First-principles data

Compound & Space group & System & Theory & Remark & Conduction band minimum below the vacuum level [eV] \\
\hline
Cs3 Cu1 Rb2 Sb2(10$\bar{1}$0) surface & R$\bar{3}$m & d$_{slab}$ = 9.0 Å & HISS & - & 1.39 \\
Nb1 Ni1 O4(001) surface & C2/m & d$_{slab}$ = 6.1 Å & r2SCAN & - & 6.71 \\
H4 N2 Sr1(110) surface & I4$_1$/amd & d$_{slab}$ = 9.6 Å & PBEsol & - & 1.87 \\
F6 Ge1 K2 Mn1(10$\bar{1}$0) surface & R$\bar{3}$ & d$_{slab}$ = 5.2 Å & PBEsol & - & 1.56 \\
O3 Sn1 Ti1 & - & sheet & HSE06 & - & 2.72 \\
Br3 Fe1 Tl1(001) surface & Pnma & d$_{slab}$ = 15.1 Å & HSE06 & - & 3.25 \\
Au3 O2 Rb5(100) surface & Pbam & d$_{slab}$ = 11.0 Å & HISS & - & 1.69 \\
SnGeTe2 & - & sheet & PBEsol & doubtful & 3.30 \\
F6 Na1 Re1(110) surface & Fm$\bar{3}$m & d$_{slab}$ = 8.9 Å & r2SCAN & - & 5.97 \\
Pb7 S5 Se2(110) surface & P$\bar{1}$ & d$_{slab}$ = 8.2 Å & HSE06 & - & 3.36 \\
SiSn & Pnnm & (001) surface, 10.6 Å film, hydrogen-capped & HSEsol & - & 3.29 \\
Ba1 C1 F1(010) surface & C2/m & d$_{slab}$ = 10.8 Å & r²SCAN+rVV10 & - & 0.98 \\